ZnAl2S4 (space group Fd-3m), S on Zn's site by r²SCAN with HSE06 band edges -> transition level above valence band (+2/+1) 0.66 eV, transition level below conduction band (+2/+1) 2.77 eV, transition level above valence band (+1/0) 0.88 eV, transition level below conduction band (+1/0) 2.55 eV, transition level above valence band (0/-1) 2.09 eV, transition level below conduction band (0/-1) 1.34 eV
LaYTe₃ (lanthanum yttrium telluride) (space group Cmcm, no. 63), I atom occupying a Te lattice site, on the 4c site with fractional coordinates (0, 0.91, 0.25) by r²SCAN+rVV10 with HSE06 band edges -> transition level above valence band (+1/0) 0.55 eV, transition level below conduction band (+1/0) 0.02 eV
YCuTeS (space group P2₁/c, no. 14), N atom occupying a S lattice site by DD-RSH-CAM -> transition level above valence band (0/-1) 0.01 eV, transition level below conduction band (0/-1) 1.16 eV
Ge₃Sb₂O₉ (space group P6₃/m, no. 176), O interstitial by HSE06 (remark: further charges may be stable) -> transition level above valence band (0/-1) 1.33 eV, transition level below conduction band (0/-1) 3.14 eV, transition level above valence band (-1/-2) 1.36 eV, transition level below conduction band (-1/-2) 3.12 eV